Computed values

[PBE] Ca2Zn2S3Se(11-20) surface in P3m1, film 6.3 angstroms in thickness: mean distance to the nearest neighbour = 2.457 Å, distance between the film's outermost nuclei = 4.600 Å, shortest distance between two atoms = 2.267 Å